Cs4TlAs3 (Pmm2)
functional: GGA-PBEsol
formation energy from the elements: -0.36 eV atom⁻¹

Cu2Ga2STe3 (Pc), P1 order with 42% unlike pairs
functional: GGA-PBEsol
formation energy from the elements: -0.31 eV atom⁻¹

trigonal KInBiH (P3m1)
functional: vdW-DF2
formation energy from the elements: -0.27 eV atom⁻¹

monoclinic Zr2V2Ge3 (C2/m)
functional: N12
remark: doubtful: it includes the strain energy of another functional's geometry
formation energy from the elements: -0.50 eV atom⁻¹